Simulation summary

Rb₅AgO₂S (P4/mmm, No. 123)
functional: MACE-MPA-0 (machine-learned potential)
bulk modulus B_0: 24 GPa

Pt₂Pb₅ (R3̄m, No. 166)
functional: PET-OMAD-S (machine-learned potential)
Voigt–Reuss–Hill shear modulus: 12.89 GPa
Hill-averaged Young's modulus: 36.11 GPa
elastic stiffness coefficient c11: 76.35 GPa
elastic stiffness coefficient c12: 47.63 GPa
elastic stiffness coefficient c13: 54.81 GPa
elastic stiffness coefficient c33: 76.61 GPa

Ge3NbO8 (Cmmm)
functional: PBEsol+DMFT
largest lasting magnetic moment of any d shell in the paramagnetic regime: 0.197 μ_B
largest instantaneous d-electron local moment: 1.428 μ_B
quasi-particle mass in units of the bare band mass: 1.157

TaCo7 (Fm-3m)
functional: HSE03
maximum atom-resolved spin moment: 1.895 μ_B

Zr₂Ti₂Ge₃ (C2/m, No. 12)
functional: DFT (LDA)
remark: doubtful: it includes the strain energy of another functional's geometry
enthalpy of formation: -0.39 eV/atom

AuAlTe₂ (I4̄2d, No. 122)
functional: DFT-PBEsol
remark: doubtful: the gap is so narrow that the bands may be inverted
conduction-band effective mass: 0.03 m₀

Sr₂SnS₃ (C2/m, No. 12)
functional: hybrid DFT (HSE06)
theoretical band gap E_g: 2.72 eV

C₁₀H₁₀Cl₂HgN₆O₂ (P1̄, No. 2)
functional: HSE06+D3
longest N bond length in the first coordination shell: 1.331 angstrom

AuLi₂ (Immm, No. 71)
functional: DFT-PBEsol
enthalpy of formation: -0.44 eV/atom

VNi (I4₁/amd, No. 141)
functional: DFT-PBEsol
N(E) within ~0.2 eV of E_F: 1.350 states/eV per atom
mean carrier speed at the Fermi energy: 2.029 10⁵ m/s
spin polarization ratio near the Fermi energy: 40.63 %
Voigt–Reuss–Hill shear modulus: 71.92 GPa
Hill-averaged Young's modulus: 193.9 GPa
maximum atom-resolved spin moment: 0.765 μ_B

CaIrFeGe₂ (I4̄m2, No. 119)
functional: DFT-PBEsol
volume per atom: 16.9 Å3/atom

KAl₆ (Pm3̄m, No. 221)
functional: N12
enthalpy of formation: 0.56 eV/atom

C₈H₆S₂ (P2₁/c, No. 14)
functional: rVV10
softest optical mode frequency at q = 0 (negative if unstable): 35.27 1/cm

PtTaCl₆ (C2/m, No. 12)
functional: rev-vdW-DF2
enthalpy of formation: -1.01 eV/atom

Sc₂ZnS (Cmcm, No. 63)
functional: PET-OMat-S (machine-learned potential)
Voigt–Reuss–Hill shear modulus: 45.89 GPa
Hill-averaged Young's modulus: 116.6 GPa
ν_H: 0.271
speed of sound (longitudinal, polycrystalline): 5.926 km s⁻¹
S-wave velocity of the polycrystalline material: 3.324 km s⁻¹
Debye temperature derived from elastic moduli: 414.7 K

AlSCl (P2₁/m, No. 11)
functional: PBEsol+D3
volume per atom: 22.3 Å3/atom